crystal & symmetry & system & functional & remark & result \\
\hline
Hf2ZrTaSe8 & Pm & - & r²SCAN+D3(BJ) & - & average interlayer spacing 6.199 Å \\
CaPd2GaGe & P4/nmm & neutral antisite Ge on the Pd sublattice (Ge_Pd) (4-fold site), 30-atom supercell, referenced to the pure elements & BEEF-vdW & doubtful: it includes the strain energy of another functional's geometry & E_f 1.06 eV \\
Hf3Ti2N5 & I4/mmm & (001) face, 11.0-Å-thick slab & HSE06 & - & DOS near EF (about ±0.2 eV) 0.339 states/eV per atom \\
GeO & Imm2 & 2D slab, 4 layers thick & HSE06 & - & calculated band gap 3.27 eV \\
Si10C9Br & P3m1 & intermediate defect pair & LDA & doubtful: it includes the strain energy of another functional's geometry & pair interaction energy E_int (negative values indicate attraction) -0.495 eV \\
V2NiSi2 & C2/m & Fe dopant on a Ni site (Fe_Ni), on 1 of 6 sublattice sites & SOGGA & doubtful: it includes the strain energy of another functional's geometry & energy of substitution 0.58 eV \\
PdAu & Pmma & (100) face, 7.0-Å-thick slab & PBEsol & - & surface energy γ 1.31 J/m² \\
InGaAl4N2P4 & Cm & - & PBEsol & doubtful & low-frequency dielectric constant 12.7 \\
Pd6CuGa5 & P2/m & (001) face, 18.4-Å-thick slab & HSE06 & - & calculated band gap 0.00 eV \\
V2Mo & - & film, in (110) orientation,, thickness of about 11 Å, with substitution of the outermost V by Nb & r²SCAN & - & work function 4.73 eV \\
In3Bi3S8 & R-3m & - & WC & - & DOS near EF (about ±0.4 eV) 0.230 states/eV per atom \\
ZnCdHgO3 & C2/m & - & BEEF-vdW & - & volume 14.2 Å3/atom \\